Formula	Symmetry	System	Method	Remark	Surface energy γ [J/m^2]
orthorhombic Ti$_{2}$Pd$_{2}$Pt	Cmcm	(100) surface plane	r2SCAN	-	2.09
monoclinic Li$_{4}$Sr$_{4}$Sb$_{3}$As	Pm	(102) surface plane	r2SCAN+rVV10	may be polar	0.82
monoclinic Zn$_{23}$GaCr$_{7}$TaN$_{32}$	Cm	(010) surface plane, spin-unpolarized	r2SCAN	-	1.92
tetragonal Pt$_{4}$Au$_{3}$In	P4/mmm	(111) surface plane	r2SCAN	-	1.32